Calculated properties

Q: What does DFT-r2SCAN give for Al3NP2 [P3m1]?
A: The energy of formation is -0.73 eV/atom.

Task: estimate the r2SCAN+D3(BJ) result for InSb₃SeTe₅ [Cm] (remark: doubtful: it includes the strain energy of another functional's geometry).
Answer: energy of formation -0.12 eV/atom

Task: estimate the DFT-PBE result for CGe₃Si₃Sn [R3m].
Answer: energy of formation 0.30 eV/atom

Task: estimate the PET-OMAD-S (machine-learned potential) result for Cd₃S₅TeZn₃ [P3m1].
Answer: energy of formation -0.63 eV/atom

Task: estimate the DFT-PBEsol result for CuAlO₂ (copper aluminum oxide) [I-42d].
Answer: energy of formation -1.94 eV/atom

Task: estimate the PET-OMat-S (machine-learned potential) result for A15 Mo₃Si [Pm-3n].
Answer: energy of formation -0.33 eV/atom
As measured, it has a formation enthalpy of -116.3 kJ/mol (cubic, 298 K).

Task: estimate the DFT-PBEsol result for GaAl₃N₄ (gallium aluminum nitride) [Pm].
Answer: energy of formation -1.29 eV/atom

Task: estimate the DFT-PBE result for Ag₆CS [P-6m2].
Answer: energy of formation 0.66 eV/atom

Q: What does DFT-PBE give for CN₂Ta₂Ti [Pm]?
A: The energy of formation is -0.89 eV/atom.

Task: estimate the optB88-vdW result for NiCu [P4/nmm] (remark: doubtful: it includes the strain energy of another functional's geometry).
Answer: energy of formation 0.02 eV/atom

Task: estimate the PET-OMat-S (machine-learned potential) result for SSe₅Zn₆ [C2/m].
Answer: energy of formation -0.41 eV/atom

Q: What does DFT (LDA) give for Re3Rh5 [Pmm2]?
A: The energy of formation is -0.11 eV/atom.